[DFT-r2SCAN] MgGa2SiN4 (I-42m), (100) surface, 9.1 Å film: mean distance to the nearest neighbour = 1.815 Å, distance between the film's outermost nuclei = 8.760 Å, shortest distance between two atoms = 1.699 Å
[DFT-r2SCAN] ScRu2CoGa4 (R-3m), (11-20) surface, 6.4 Å film: mean distance to the nearest neighbour = 2.526 Å, distance between the film's outermost nuclei = 4.675 Å, shortest distance between two atoms = 2.429 Å
[DFT-r2SCAN] In2NAs (110) (#26), t_film = 13.5 Å: mean distance to the nearest neighbour = 2.254 Å, distance between the film's outermost nuclei = 12.36 Å, shortest distance between two atoms = 2.034 Å
[DFT-r2SCAN] Mg2YAu2 (100) (#139), t_film = 4.0 Å: mean distance to the nearest neighbour = 2.734 Å, distance between the film's outermost nuclei = 2.304 Å, shortest distance between two atoms = 2.699 Å
[DFT-r2SCAN] Mg4NiCu (101) (#124), t_film = 4.0 Å: mean distance to the nearest neighbour = 2.479 Å, distance between the film's outermost nuclei = 2.743 Å, shortest distance between two atoms = 2.291 Å
[DFT-PBEsol] Pd3AsSe (001) (#12), t_film = 19.2 Å: mean distance to the nearest neighbour = 2.451 Å, distance between the film's outermost nuclei = 16.77 Å, shortest distance between two atoms = 2.382 Å
[DFT-r2SCAN] CoNi3Cu2 (11-20) (#156), t_film = 6.2 Å: mean distance to the nearest neighbour = 2.385 Å, distance between the film's outermost nuclei = 4.942 Å, shortest distance between two atoms = 2.323 Å
[DFT-r2SCAN] Ir3Co (100) (#139), t_film = 5.6 Å: mean distance to the nearest neighbour = 2.606 Å, distance between the film's outermost nuclei = 3.726 Å, shortest distance between two atoms = 2.590 Å
[DFT-r2SCAN] LaAg2Sn2 (100) (#139), t_film = 6.8 Å: mean distance to the nearest neighbour = 2.868 Å, distance between the film's outermost nuclei = 5.148 Å, shortest distance between two atoms = 2.715 Å
[DFT-r2SCAN] Hf3CSb (100) (#63), t_film = 7.0 Å: mean distance to the nearest neighbour = 2.344 Å, distance between the film's outermost nuclei = 5.918 Å, shortest distance between two atoms = 2.160 Å
[DFT-r2SCAN] In2AlNAs2 (11-20) (#156), t_film = 3.9 Å: mean distance to the nearest neighbour = 2.234 Å, distance between the film's outermost nuclei = 3.064 Å, shortest distance between two atoms = 2.063 Å
[DFT-PBEsol] MgCo5Ga4 (110) (#123), t_film = 4.1 Å: mean distance to the nearest neighbour = 2.443 Å, distance between the film's outermost nuclei = 2.945 Å, shortest distance between two atoms = 2.333 Å